At the PBEsol level, ScGa3Al2N6 (space group P3m1) shows a m_h* (harmonic average over directions) of 0.825 mₑ.
According to PBE, monoclinic TiSi2O6 (space group C2) ((001) biaxial strain, ε = +1.5%) has a m_h* (harmonic average over directions) of 2.977 mₑ, an energy difference ΔE with respect to the unstrained lattice of 1.101 meV per atom and an avg. in-plane stress (+ = tension) of 1.026 GPa.
At the rSCAN level, InGa2PAs2 (space group Imm2) shows a m_h* (harmonic average over directions) of 0.127 mₑ.
At the r2SCAN level, monoclinic ordered AlAs0.875Sb0.125 (space group Pm) (+2.4% [010] uniaxial strain) shows a m_h* (harmonic average over directions) of 0.336 mₑ, an energy difference ΔE with respect to the unstrained lattice of 4.586 meV per atom and a tension-positive uniaxial stress of 2.580 GPa.
According to PBEsol, rhombohedral AlGaO3 (space group R3c) (-0.5% [0001] uniaxial strain) has a m_h* (harmonic average over directions) of 1.515 mₑ and an energy difference ΔE with respect to the unstrained lattice of 0.282 meV per atom.
According to r2SCAN, monoclinic ZnCd2WN4 (space group Pc) has a m_h* (harmonic average over directions) of 1.287 mₑ.
According to PBE, monoclinic HfMoO5 (space group Pm) ((001) biaxial strain, ε = +1.5%) has a m_h* (harmonic average over directions) of 2.179 mₑ, an energy difference ΔE with respect to the unstrained lattice of 4.389 meV per atom and an avg. in-plane stress (+ = tension) of 3.328 GPa.
According to rSCAN, tetragonal InBP2 (space group P-4m2) has a m_h* (harmonic average over directions) of 0.215 mₑ.